First-principles data

Q: What does r2SCAN on HSE06 geometries give for zinc incorporated on the boron sublattice in c-BN (charge +1, spin 1, about C3v symmetry, nucleus: B with 4 N at 1.52 to 1.57 Å, 1.52 Å from the atom with the most spin, mean of 3 alike) (remark: in a test radical the isotropic part was over 25% off the all-electron value)?
A: The ¹¹B Fermi contact term A_iso is -6.36 MHz and the dipolar hyperfine coupling T of ¹¹B (A∥ = a_iso + 2T) is 0.39 MHz.